DFT-r2SCAN predicts that AlSiCN (P3m1) has an electron density of states mass of 1.3 m_e, an effective density of conduction states at 300 K of 3.7e+19 per cm³, a distance to the next conduction band of 0.80 eV, a hole mass of 1.1 m_e, a hole density of states mass of 2.2 m_e and an effective density of valence states at 300 K of 8.3e+19 per cm³.